At the HSE06-D3(BJ)//r2SCAN+rVV10 with a ωB97M-V cluster correction level, the reaction O-SiMe2(NMe2)* + H → O-SiMe2* + HNMe2 (ligand's removal by a hydrogen atom; following O-H* + SiMe2(NMe2)2 → O-SiMe2(NMe2)* + HNMe2; the grafted Si is bonded to one O of the surface) on α-cristobalite SiO2(101) with 4.9 single silanols per nm² (1.63 nm² cell) (remark: not checked against measurements) shows an adsorption energy of the reactant before it reacts (negative values mean binding) of 0.00 eV and an energy of reaction between isolated reactants and isolated products of 0.54 eV.
At the DFT-PBEsol level, TiO$_2$ in the rutile structure ((101) film at +3% biaxial strain, space group P1, the ideal rutile cell's axes, single domain at 0 K and fixed strain) (remark: the same calculation in r2SCAN+rVV10 missed its lab check; undoped rutile TiO2 comes out much too soft) shows a min. principal dielectric constant (static) of 100, a median eigenvalue of the static permittivity tensor ε$_s$ of 123 and a maximum static dielectric eigenvalue ε$_{max}$ of 345.
According to optB88-vdW//r2SCAN+rVV10, the reaction [C2H3O2]* + Ru(dmbd)(CO)3 → [C2H3O2]Ru(dmbd)(CO)2* + CO (Ru(dmbd)(CO)3 = tricarbonyl(2,3-dimethylbutadiene)ruthenium) at a full inhibitor layer of acetic acid (bound by AcOH → C2H3O2* + ½ H2; 5.6 per nm²), less one molecule per cell, on bare TiN(100) surface (surface cell area 1.78 nm²) (remark: not checked against measurements; a spectator ligand has slipped on or left its metal) has a reaction energy to the adsorbed products, relative to the separated reactants of 1.42 eV.
According to rev-vdW-DF2, the transfer of one CH$_3$CH(CH$_2$)CH$_3$ ligand from adsorbed Sc(CH$_3$CH(CH$_2$)CH$_3$)I2 onto the Al/Sc-terminated Al$_3$Sc(111) surface to leave adsorbed ScI$_2$ (remark: this method puts whole depositions too far uphill) has a reaction energy at infinite separation of the adsorbed species of 0.25 eV.
According to r2SCAN molecular dynamics, the recoil ejection of Cl from the surface of initially bare Ru(0001), then modified (added Cl: 4.0 per nm²) (kick along the outward normal to the Cl atom, which has 3 Cl-Ru bonds to the surface and is outermost, 0.76 nm² cell at 0 K, one trajectory after a recoil of 4.087 eV) has a maximum attractive force on the departing Cl atom of 2.06 eV/Å, a height of the Cl atom above its initial position when the force peaks of 0.68 Å, an exit angle relative to the surface normal as the chlorine breaks free of 1 degrees, an in-plane kinetic energy of Cl on leaving the surface of 0.00 eV, a slab kinetic energy as the Cl atom clears the surface of 0.03 eV and a largest displacement of any substrate atom when the chlorine atom breaks free of the surface of 0.08 Å.
According to rev-vdW-DF2, the reaction HCl* → Cl* + H* on Si-terminated C54-TiSi2(111) precovered with 7.3 Cl per nm² (1.36 nm² cell) (remark: this method missed its lab check on clean surfaces' barriers; the surface itself rearranges; an adsorbed state may be short-lived; the layer has a lower arrangement that the search missed; counts from the reactant's rearranged layer; the top may be too high, as its layer is in a higher form than the reactant's; may include a further rebuilding of the surface) has an activation barrier for the back reaction starting from separately adsorbed products of 1.32 eV.
According to transition-state theory on optB88-vdW//r2SCAN+rVV10, HfCl4 adsorbed on a full inhibitor layer of benzotriazole (bound by benzotriazole + NH2* → C6H4N3* + NH3; 3.4 per nm²) on amorphous Si3N4 with 4.3 NH2 and 4.3 NH per nm² (1.16 nm² cell, gas at 10 Pa) (remark: not checked against measurements; one patch of a glass that a learned potential made; the slab has a lower form; with estimated vibrations) has a log10(θ) at adsorption-desorption equilibrium for the intact molecule, 250 °C, reactions ignored of -6.1.
According to r2SCAN + T-matrix and Boltzmann transport, an O substitutional on P in zinc-blende indium phosphide [F-43m] (charge state +1, free-carrier scattering neglected, defect concentration 1 × 10²⁰ cm⁻³) (remark: this method missed its lab check on dopants that give free carriers; the defect's scattering is probably a little low; the change in the bonds probably reaches beyond the atoms calculated) has an average rate of phonon scattering by defects at 0.5 THz of 0.0048 ns⁻¹, an average rate of phonon scattering by defects at 1 THz of 0.23 ns⁻¹, an average rate of phonon scattering by defects at 1.5 THz of 3.5 ns⁻¹, an average rate of phonon scattering by defects at 2 THz of 27 ns⁻¹ and an average rate of phonon scattering by defects at 3 THz of 27 ns⁻¹.
According to DFT-r2SCAN, an In atom (bonded to 5 O at 2.05 to 2.41 Å) in low-density non-crystalline InGaZnO$_4$ (mass density 4.75 g/cm³) (pristine structure from quench run 6) (remark: such values missed their lab check, which had only other elements; a learned potential made the glass; the sign means little, as η is near 1) has a ¹¹⁵In quadrupolar coupling constant C_Q of -257 MHz and an asymmetry η$_Q$ of the quadrupole coupling tensor of 0.94.
At the r2SCAN+rVV10 level, OH on non-crystalline Al$_2$O$_3$ with 7.2 F per nm² (adsorbed without dissociation, 0.90/nm²) (remark: not checked against measurements; one small patch, and a learned potential made the glass; the surface is metastable, as it has a lower form) shows a ΔE$_{ads}$ (negative means binding) of -2.11 eV.
At the rev-vdW-DF2 level, NH* on tetragonal MoSi$_2$(110) (Mo/Si termination) (remark: this method missed its lab check) shows a formation energy (reference species: NH$_3$(g), H$_2$(g)) of -0.90 eV.
At the PBEsol (partly with r2SCAN force constants) + T-matrix and Boltzmann transport level, Gd on Mg's site in MgO [Fm-3m] (charge +1, no free-carrier scattering, 1e20 defects/cm³) (remark: the same calculation in r2SCAN missed its lab check on dopants that give free carriers; the defect's scattering is probably a little low) shows a κ$_L$ (300 K, boundary MFP 20 nm) of 15.7 W/(m K), a κ$_L$ (300 K, boundary MFP 100 nm) of 23.0 W/(m K) and a κ$_L$ (300 K, boundary MFP 1000 nm) of 29.1 W/(m K).
According to PBE0-D3(BJ)//ωB97X-D3(BJ), the gas-phase dissociation SiMe3(NMe2) → SiMe3 + NMe2 (remark: not checked against measurements) has a bond dissociation energy (BDE) at 0 K of 3.83 eV.
According to HSE06-D3(BJ)//r2SCAN+rVV10, HfI4 adsorbed on a full inhibitor layer of bis(dimethylamino)dimethylsilane (bound by SiMe2(NMe2)2 + H* → SiC4H12N* + C2H7N; 1.7 per nm²), less one molecule per cell, on amorphous HfO$_2$ with 6.7 OH per 100 Å² of surface (surface cell area 1.19 nm²) (remark: not checked against measurements; one patch of a glass that a learned potential made) has a ΔE$_{ads}$ for the molecularly adsorbed state (negative = stable) of -1.91 eV.
According to scalar-relativistic ωB97M-V, a neutral As atom interacting with a neutral Cd atom in vacuum (energies in the center-of-mass system, collision at zero impact parameter, lowest state found) (remark: not checked against measurements) has a minimum interatomic separation R$_{min}$ in a collision at 1000 eV of 0.645 Å and a minimum interatomic separation R$_{min}$ in a collision at 3000 eV of 0.4622 Å.
At the r2SCAN on r2SCAN+rVV10 geometries level, a Cl atom (bonded to Mo, and to Rh of the surface) of intact adsorbed MoO2Cl2 on Rh(111) (clean surface) (1.01 nm⁻² coverage) (remark: at best metastable, as a reacted form is lower) shows an atoms-in-molecules (AIM) charge on Cl in the ground state of -0.47 e, a Bader charge of Cl with the core hole (hole charge included) of -0.02 e and a screening electrons gained by the adsorbate with the core hole (Bader count, which overstates charge transfer) of 0.66.
At the RPBE//rev-vdW-DF2 level, the reaction SiF2N(CH3)2* → SiFN(CH3)2* + F* on Si-terminated CoSi2(111) (remark: not checked against measurements) shows a reaction energy at infinite separation of the adsorbed species of 0.75 eV.
At the DFT-r2SCAN level, H at the Σ13 (510) symmetric tilt grain boundary about [001] in bcc Mo (optimal segregation site, A = 0.76 nm² per solute atom) shows a shortest H–Mo interatomic distance involving the solute of 1.94 Å, a H solute charge from Bader analysis of -0.46 e and a site volume of the H solute from Voronoi tessellation of 11.0 Å3.
At the r2SCAN+rVV10 level, one CO molecule in a-SiBCN containing 8 at.% H (Si$_{28}$B$_{24}$N$_{54}$C$_8$H$_{10}$ cell) (bottleneck in one cell, ring of 8 Si + 3 B + 11 N, center 2 Å from the closest atom of the pristine glass, closest contact d(O–H) = 2.20 Å) (remark: not checked against measurements; the glass is a bond-switching model; for the intact gas, which may also react with the glass; counted from a lower form of the glass) shows a diffusion barrier (highest point on the lowest-barrier path through the glass, relative to the lowest-energy site) of 1.66 eV.
At the a collision-limit estimate on ωB97M(2)//PBE0-D3(BJ) level, the gas-phase reaction InCl2(OH) → InCl(OH) + Cl (remark: not checked against measurements) shows a common logarithm of an upper bound on the high-pressure-limit rate constant in s⁻¹ at 200 °C of -23.4, a common logarithm of an upper bound on the high-pressure-limit rate constant in s⁻¹ at 300 °C of -16.4 and a common logarithm of an upper bound on the high-pressure-limit rate constant in s⁻¹ at 400 °C of -11.4.
At the r2SCAN+rVV10//rev-vdW-DF2 level, solid Pt(C8H5F3NO)2 (C8H5F3NO has SMILES [O-]C(=Cc1ccccn1)C(F)(F)F) (molecular crystal, space group P-1, Z = 2 in the primitive cell) (remark: the same calculation in rev-vdW-DF2 missed its lab check on differences between like compounds) shows a static energy of sublimation ΔE$_{sub}$, phonons and molecular vibrations excluded of 162.9 kJ mol⁻¹ and a sublimation enthalpy at 298 K from the static energy with a −2RT correction of 158.0 kJ mol⁻¹.
At the PBE0-D3(BJ)//ωB97X-D3(BJ) level, the gas-phase dissociative ionization e⁻ + Al(NMe3) → Al + NMe3⁺ + 2 e⁻ (remark: not checked against measurements) shows a thermochemical threshold at 0 K of 8.27 eV.
At the DFT-r2SCAN level, a free-standing 0.78 nm thick (111) film of RuAl [Pm-3m] (9 atomic layers, both faces Al-terminated, with 6.5 O atoms/nm² adsorbed in an ordered layer on the top face) shows a perpendicular offset Δz of O above the highest-lying atom of the film of 0.94 Å, a shortest O(ads)–Al interatomic distance of 1.73 Å and a shortest O(ads)–Ru interatomic distance of 1.95 Å.
According to ωB97M-V/C-PCM//B3LYP-D4, the wet-etch step in which HF$_2$⁻(aq) breaks the Ge-Ge bond of Ge(SiH$_3$)$_2$(OH)-GeH$_3$ (cluster model of SiGe) (extra explicit H2O: 3, etchant: 1 mol/L, pathway: direct, no adduct) (remark: this method missed its lab check; ωB97M-V's barriers for Ge and SiGe are far above those from measured etch rates) has a ΔG‡ at 25 °C (maximum rise in G from the reactants or any prior minimum) of 137.0 kJ mol⁻¹ and a log10 of the per-bond transition state theory rate in s⁻¹ at 25 °C in 1 M etchant of -11.2.
According to r2SCAN+rVV10, the reaction Si-CH3 + HCl → Si-Cl + CH4 of one molecule with one Si-CH3 bond in hydrogenated amorphous silicon carbide (SiC:H) with 42% H (modelled as Si40C44H60) (at the bond with the lowest transition state found) (remark: barely checked against measurements; the glass is a bond-switching model; probably about 0.2 eV too low, to judge by coupled cluster on molecules) has an activation energy relative to the molecule's lowest-energy state next to the bond of 0.97 eV.
At the r2SCAN+rVV10 level, the band of the symmetric B-H stretch of BH2 bonded to Si (one mode per cell) at the reacting site after the step BH3(g) → BH2* + H* (at two bonded surface atoms (bare Si and bare Si)) on Si(110) with adsorbed H covering the rest of the surface (1.3 nm² surface cell) (remark: the product may have lower forms) shows a harmonic vibrational frequency of 2565 1/cm, an anharmonic wavenumber ν̃_anh (Morse approximation) of 2466 1/cm and a harmonic wavenumber with deuterium substituted for hydrogen of 1858 1/cm.
According to HSE06-D3(BJ)//r2SCAN+rVV10 with a ωB97M-V cluster correction, the reaction SnH4(g) → SnH3* + H* (dissociative adsorption) at two bonded surface atoms (bare Ge and bare Ge) on otherwise H-covered Ge(110) (1.36 nm² cell) (remark: not checked against measurements) has an adsorption energy of the reactant before it reacts (negative values mean binding) of -0.53 eV and an overall reaction energy, from the separated reactants to the product of -2.12 eV.
According to PBE0-D3(BJ), the gas-phase reaction MoCpMe(CO)3 + H2 → MoCpH(CO)3 + CH4 (remark: not checked against measurements) has a ΔH(298 K) of reaction of -99.0 kJ mol⁻¹ and an entropy of reaction at 298 K and 1 bar of 34 J/(mol K).
At the LAK level, H on O's site in a stack of amorphous Al2O3 between Mo(110) electrodes (8.8 Å from the electrode's outer plane at interface 1, in the amorphous Al2O3, at a site bonded to 3 Al, 8.9×10¹³ per cm²) (remark: one site in one model; the defect moves or rebonds away from this site; includes a wider rearrangement of the stack; a lone defect's would differ; not checked against measurements) shows a defect formation energy at the electrode Fermi level, referenced to H$_2$ and O$_2$ molecules of 4.32 eV.
According to ωB97M-V with measured sublimation enthalpies, the reaction Ir(acac)3(g) + 9/2 CH3OH(g) → Ir(s) + 6 CH3CHO(g) + 3/2 C2H4(g) + 9/2 HCHO(g) (acac: acetylacetonate) (remark: this method missed its lab check) has a ΔH$_{rxn}$(298 K) of 5.92 eV.
At the DFT-PBEsol level, wurtzite-structure AlN with 8.33% of its cation sites occupied by Lu ((0001) thin film under 0% biaxial strain, one quasirandom Al$_{44}$Lu$_4$N$_{48}$ supercell) (remark: not checked against measurements) shows a longitudinal bulk acoustic wave velocity along the c axis, open circuit of 9.10 km/s.
At the HSE06 on r2SCAN+rVV10 geometries level, an antipolar o-ZrO$_2$ (100) film (Pbca, freestanding, 6 cation layers thick) (indexed with a = 10.1 Å, b = 5.3 Å, c = 5.1 Å, 1 × (3 O → 2 N) per face per 27 Å² cell) (remark: not checked against measurements; the k-mesh can miss a band edge) shows a VBM depth below the mean vacuum level of the two faces of 5.75 eV, an electron affinity averaged over both surfaces of 2.31 eV and a theoretical bandgap energy (counting any surface states) of 3.43 eV.